r²SCAN run on Cl-for-O substitution in amorphous In-Ga oxide with 1 In to every 1 Ga (remark: a learned potential made the glass; not checked against measurements; some of its traps are shallow in r2SCAN, and may ionise in a larger cell) finished: standard deviation over sites of the transition level (+1/-1) = 0.30 eV
r²SCAN run on interstitial O in non-crystalline Ga-Zn oxide of metal ratio Ga:Zn = 1:2 (remark: a learned potential made the glass; not checked against measurements, and a related check on crystals missed) finished: standard deviation over sites of the transition level (0/-2) = 0.19 eV, standard deviation over sites of the transition level above valence band (0/-2) = 0.20 eV
HSE run on an O vacancy in amorphous In-Ta oxide (In:Ta = 5:1) (remark: a learned potential made the glass; not checked against measurements; the RPA puts such levels lower in energy; single trapped electrons weren't searched, and may be lower in hybrids; some of its traps are shallow in r2SCAN, and may ionise in a larger cell; at some sites another trap is over 1 eV lower) finished: standard deviation over sites of the transition level (+2/0) = 0.61 eV, standard deviation over sites of the transition level (+2/0, after any downhill hop at each charge) = 0.61 eV
r²SCAN run on interstitial hydrogen in amorphous indium tin zinc oxide (In:Sn:Zn = 3:1:2) (remark: a learned potential made the glass; not checked against measurements; the RPA puts such levels lower in energy; some of its traps are shallow in r2SCAN, and may ionise in a larger cell) finished: standard deviation over sites of the transition level (+1/-1) = 0.14 eV, standard deviation over sites of the transition level (+1/-1, after any downhill hop at each charge) = 0.13 eV